Computed values

| formula | case | theory | remark | result |
|---|---|---|---|---|
| hydroxylated monoclinic (-111) HfO₂ with surface densities of 2.3 × 10¹⁴ cm⁻² terminal OH, 2.3 × 10¹⁴ cm⁻² bridging OH and 2.3 × 10¹⁴ cm⁻² H₂O | C atom (bonded to 3 H and Si; one of 3 alike) of intact adsorbed SiMe3Cl, coverage 0.76 per nm² | PBEsol ΔSCF on r²SCAN+rVV10 geometries | not checked against measurements | shift of the carbon 1s binding energy from that of carbon bonded to 3 H and one Si in trimethylsilyl chloride vapour -0.47 eV |
| α-cristobalite SiO2(101) with 4.9 single silanols per nm² | C atom (in C2H7O3Si; bonded to 3 H and O; one of 2 alike) of the adsorbed product of the step O-Si(nPr)(OMe)2* + H2O → O-Si(OH)(OMe)2* + C3H8 (earlier: Si(nPr)(OMe)3 binds at O-H and loses OMe as MeOH), coverage 0.61 per nm² | r²SCAN ΔSCF on r²SCAN+rVV10 geometries | not checked against measurements; the product may have lower forms | core-level C 1s binding-energy shift (relative to C bonded to 3 H and O in gaseous Si(nPr)(OMe)3, a mean over 3 such atoms) -0.04 eV; initial-state part of the C 1s shift (relative to C bonded to 3 H and O in gaseous Si(nPr)(OMe)3, a mean over 3 such atoms) 0.54 eV; final-state (screening) part of the C 1s shift (relative to C bonded to 3 H and O in gaseous Si(nPr)(OMe)3, a mean over 3 such atoms) -0.58 eV |